| formula | case | functional | remark | result |
|---|---|---|---|---|
| Ge–O bond cleavage in GeH2(SiH3)-OH (a cluster model of SiGe) by F⁻ in aqueous solution | associative pathway, 3 additional explicit waters, etchant concentration 1 mol/L | ωB97M-V/SMD//B3LYP-D4 | this method missed its lab check | G(reactant complex) − G(separated reactants) at 25 °C 28.2 kJ mol⁻¹; relative free energy ΔG of the adduct IM1 at 25 °C (separated reactants taken as zero) 43.6 kJ mol⁻¹; relative Gibbs energy of TS2 (hydrogen transfer, 25 °C, separated reactants as zero) 69.5 kJ mol⁻¹; ΔG of the second intermediate vs. separated reactants (adduct, 25 °C) 68.8 kJ mol⁻¹; Gibbs free energy of the product complex relative to the separated reactants at 25 °C 44.1 kJ mol⁻¹ |
| bond-cleaving attack of water, assisted by H3PO4, on the Si–O bond of the SiON cluster model Si(NHSiH3)2(OH)-OSiH3 in the aqueous phase | associative pathway, 3 additional explicit waters, etchant concentration 1 mol/L | ωB97M-V/SMD//B3LYP-D4 | this method missed its lab check | G(reactant complex) − G(separated reactants) at 25 °C 42.0 kJ mol⁻¹; Gibbs free energy of the first transition state (Si-O bond formation) relative to the separated reactants at 25 °C 64.9 kJ mol⁻¹; relative free energy ΔG of the adduct IM1 at 25 °C (separated reactants taken as zero) 34.8 kJ mol⁻¹; ΔG of the second intermediate vs. separated reactants (adduct, 25 °C) 33.9 kJ mol⁻¹; free energy of adduct intermediate IM3 with respect to the isolated reactants at 25 °C 54.6 kJ mol⁻¹; fourth transition-state free energy with respect to infinitely separated reactants (silicon–oxygen bond cleavage, 25 °C) 65.1 kJ mol⁻¹ |
| Si nitride Si-N scission by HF (Si(NH2)3-NHSiH3 cluster, aqueous phase) | associative pathway, 3 additional explicit waters, etchant concentration 1 mol/L | LC-ωPBE-D3(BJ)/SMD//B3LYP-D4 | this method missed its lab check | G(reactant complex) − G(separated reactants) at 25 °C -1.6 kJ mol⁻¹; Gibbs free energy of the first transition state (Si-F bond formation) relative to the separated reactants at 25 °C 8.5 kJ mol⁻¹; relative free energy ΔG of the adduct IM1 at 25 °C (separated reactants taken as zero) -51.2 kJ mol⁻¹; ΔG of the second intermediate vs. separated reactants (adduct, 25 °C) 3.5 kJ mol⁻¹; ΔG(separated reactants → H-transfer TS3) at 25 °C 6.8 kJ mol⁻¹; free energy of adduct intermediate IM3 with respect to the isolated reactants at 25 °C -7.8 kJ mol⁻¹ |
| H3O⁺-mediated Si–O bond hydrolysis in Si(OSiH3)(OH)2–OSiH3 (SiO2 cluster model) in aqueous solution | associative pathway, 3 additional explicit waters, etchant concentration 1 mol/L | r²SCAN-D4/SMD//B3LYP-D4 | this method missed its lab check; probably too high, as the hydronium must stay beside the bond | G(reactant complex) − G(separated reactants) at 25 °C 26.4 kJ mol⁻¹; Gibbs free energy of the first transition state (Si-O bond formation) relative to the separated reactants at 25 °C 80.6 kJ mol⁻¹; relative free energy ΔG of the adduct IM1 at 25 °C (separated reactants taken as zero) 78.0 kJ mol⁻¹; relative Gibbs energy of TS2 (hydrogen transfer, 25 °C, separated reactants as zero) 82.5 kJ mol⁻¹; ΔG of the second intermediate vs. separated reactants (adduct, 25 °C) 78.5 kJ mol⁻¹; ΔG‡ for Si-O cleavage with H transfer via TS3 measured from the separated reactants at 25 °C 79.9 kJ mol⁻¹ |
| aqueous Si-Ge scission with the HF/H3O⁺ pair as the etchant (Si(GeH3)(OH)2-GeH3 cluster for SiGe) | 1 M pre-complexed etchant, +3 explicit H2O, associative route | LC-ωPBE-D3(BJ)/SMD//B3LYP-D4 | this method missed its lab check | G(reactant complex) − G(separated reactants) at 25 °C 17.3 kJ mol⁻¹; Gibbs free energy of the first transition state (Si-F bond formation and H transfer) relative to the separated reactants at 25 °C 70.8 kJ mol⁻¹; relative free energy ΔG of the adduct IM1 at 25 °C (separated reactants taken as zero) 72.9 kJ mol⁻¹; ΔG of TS2 vs. separated reactants (Si–Ge cleavage, 25 °C) 97.2 kJ mol⁻¹; ΔG(separated reactants → Int2) at 25 °C, with the bond cleaved and a new substituent on the central atom 83.0 kJ mol⁻¹; Gibbs free energy of the product complex relative to the separated reactants at 25 °C -87.1 kJ mol⁻¹ |
| the aqueous oxidation of the Si-H bond of SiF3-H by H2O2 | 3 further explicit waters, etchant at 1 mol/L, multistep oxidation | ωB97M-V/C-PCM//B3LYP-D4 | this method missed its lab check | G(reactant complex) − G(separated reactants) at 25 °C 29.4 kJ mol⁻¹; free energy of the adduct intermediate relative to the isolated reactants at 25 °C 36.8 kJ mol⁻¹; relative Gibbs energy of TS2 at 25 °C (forming H-O, breaking Si-H and O-O, transferring H, separated reactants = 0) 80.0 kJ mol⁻¹; Gibbs free energy of the product complex relative to the separated reactants at 25 °C -421.5 kJ mol⁻¹ |
| Si–Br bond-breaking reaction of SiH2(SiH3)–Br, a cluster model for Si following halogen-based etching, with OH⁻(aq) | 3 additional explicit water molecules, 1 M etchant, direct pathway without adduct formation | PBE0-D3(BJ)/SMD//B3LYP-D4 | this method missed its lab check | G(reactant complex) − G(separated reactants) at 25 °C 33.5 kJ mol⁻¹; Gibbs free energy of the product complex relative to the separated reactants at 25 °C -94.0 kJ mol⁻¹ |
| H3PO4-mediated Si–O cleavage in the SiF3-OAs(OH)2 model of arsenic-doped oxide in aqueous solution | associative pathway, 3 additional explicit waters, etchant concentration 1 mol/L | PBE0-D3(BJ)/SMD//B3LYP-D4 | this method missed its lab check | G(reactant complex) − G(separated reactants) at 25 °C 7.8 kJ mol⁻¹; Gibbs free energy of the first transition state (Si-O bond formation) relative to the separated reactants at 25 °C 23.5 kJ mol⁻¹; relative free energy ΔG of the adduct IM1 at 25 °C (separated reactants taken as zero) 11.4 kJ mol⁻¹; Gibbs free energy of TS2 (Si–O bond formation) relative to the separated reactants at 25 °C 39.4 kJ mol⁻¹; ΔG of the second intermediate vs. separated reactants (adduct, 25 °C) 29.5 kJ mol⁻¹; free energy of adduct intermediate IM3 with respect to the isolated reactants at 25 °C 22.8 kJ mol⁻¹ |
| the aqueous cleavage of the Si-O bond of Si(OSiH3)2(CH3)-OSiH3 (a cluster model of a low-k organosilicate) by HF2⁻ | 3 further explicit waters, etchant at 1 mol/L, associative path | LC-ωPBE-D3(BJ)/SMD//B3LYP-D4 | this method missed its lab check | G(reactant complex) − G(separated reactants) at 25 °C 33.7 kJ mol⁻¹; Gibbs free energy of the first transition state (Si-F bond formation) relative to the separated reactants at 25 °C 71.8 kJ mol⁻¹; free energy of the adduct intermediate relative to the isolated reactants at 25 °C 61.1 kJ mol⁻¹; Gibbs energy of the Si–O cleavage/H-transfer transition state TS2 at 25 °C relative to the reactants at infinite separation 69.1 kJ mol⁻¹; Gibbs free energy of the product complex relative to the separated reactants at 25 °C 38.7 kJ mol⁻¹ |
| aqueous Si(NH2)3-NHSi(CH3)3 + HF2⁻ reaction (Si–N cleavage, SiCN cluster model) | associative pathway, 3 additional explicit waters, etchant concentration 1 mol/L | LC-ωPBE-D3(BJ)/SMD//B3LYP-D4 | this method missed its lab check | G(reactant complex) − G(separated reactants) at 25 °C 9.5 kJ mol⁻¹; Gibbs free energy of the first transition state (Si-F bond formation) relative to the separated reactants at 25 °C 30.6 kJ mol⁻¹; relative free energy ΔG of the adduct IM1 at 25 °C (separated reactants taken as zero) -20.4 kJ mol⁻¹; ΔG of the second intermediate vs. separated reactants (adduct, 25 °C) 19.7 kJ mol⁻¹; ΔG(separated reactants → H-transfer TS3) at 25 °C 22.2 kJ mol⁻¹; free energy of adduct intermediate IM3 with respect to the isolated reactants at 25 °C 1.9 kJ mol⁻¹ |
| Ge cluster model GeH(GeH3)F-GeH3 undergoing Ge-Ge oxidation by HO2⁻ in water | 3 additional explicit water molecules, 1 M etchant, stepwise oxidation | ωB97M-V/SMD//B3LYP-D4 | this method missed its lab check | G(reactant complex) − G(separated reactants) at 25 °C 21.0 kJ mol⁻¹; free energy of the adduct intermediate relative to the isolated reactants at 25 °C -13.2 kJ mol⁻¹; relative free energy ΔG of transition state 2 (Ge–O formation with rupture of Ge–Ge and O–O) at 25 °C with the separated reactants taken as zero 76.1 kJ mol⁻¹; Gibbs free energy of the product complex relative to the separated reactants at 25 °C -379.7 kJ mol⁻¹ |
| reaction SiH(SiH3)(OH)-SiH3 + H2O (Si-Si cleavage, aqueous, Si cluster model) | pure water, 3 explicit water molecules added, via the associative pathway | r²SCAN-D4/SMD//B3LYP-D4 | this method missed its lab check | G(reactant complex) − G(separated reactants) at 25 °C 9.4 kJ mol⁻¹; relative free energy ΔG of the adduct IM1 at 25 °C (separated reactants taken as zero) 80.3 kJ mol⁻¹; Gibbs energy change from the separated reactants to transition state 2 (Si–Si bond scission) at 25 °C 99.6 kJ mol⁻¹; ΔG(separated reactants → Int2) at 25 °C, with the bond cleaved and a new substituent on the central atom 74.4 kJ mol⁻¹; ΔG(separated reactants → H-transfer TS3) at 25 °C 73.6 kJ mol⁻¹; Gibbs free energy of the product complex relative to the separated reactants at 25 °C -77.6 kJ mol⁻¹ |